DFT results

- clean rutile TiO2(110) surface, N atom (in C2H6N; bonded to 2 C, and to Ti of the surface) of the adsorbed product of the step SiMe3(NMe2) → SiMe3* + NMe2*, surface coverage 0.87 nm⁻²: HSE06 ΔSCF on r2SCAN+rVV10 geometries (remark: its lab check passed, but had no case like this; the product may have lower forms) N 1s XPS peak position on a binding-energy scale zeroed at the adsorbate-free surface's vacuum level and calibrated with one measured line 403.55 eV
- bare Mo(110), N atom (in C6H18N3Ti; bonded to 2 C and Ti) of the adsorbed product of the step Ti(NMe2)4 → Ti(NMe2)3* + NMe2*, coverage 0.89 per nm²: RPBE ΔSCF on r2SCAN+rVV10 geometries (remark: its lab check passed, but had no case like this; the product may have lower forms; the hole is probably overscreened in this small cell) N 1s core-level binding energy relative to E_F (calibrated against one experimental peak) 398.00 eV
- clean β-Si3N4(0001) surface, surface N atom (bonded to H and 2 Si; 0.3 Å below the adsorbate-free surface's top heavy atom) beside reacted HF (split into F (on Si) and H (on N)), surface coverage 0.67 nm⁻²: r2SCAN ΔSCF on r2SCAN+rVV10 geometries (remark: its lab check passed, but had no case like this; the surface is metastable, as it has a lower form; other products may be lower) N 1s XPS peak position on a binding-energy scale zeroed at the adsorbate-free surface's vacuum level and calibrated with one measured line 403.65 eV, XPS chemical shift of N 1s from the substrate component 1.02 eV, initial-state term of ΔE_B(N 1s) relative to the substrate line 0.39 eV, core-hole screening contribution to the N 1s BE shift relative to the substrate signal 0.63 eV
- hydroxylated α-Al2O3(0001) surface with 15.3 bridging OH groups per nm², N atom (in C4H12N2Zr; bonded to 2 C and Zr; accepting an H bond from O; one of 2 alike) of the adsorbed product of the step O-H* + O-Zr(NMe2)3* → (O)2Zr(NMe2)2* + HNMe2 (earlier: Zr(NMe2)4 binds at O-H and loses NMe2 as HNMe2), surface coverage 0.73 nm⁻²: HSE06 ΔSCF on r2SCAN+rVV10 geometries (remark: its lab check passed, but had no case like this; the product may have lower forms) N 1s XPS peak position on a binding-energy scale zeroed at the adsorbate-free surface's vacuum level and calibrated with one measured line 401.63 eV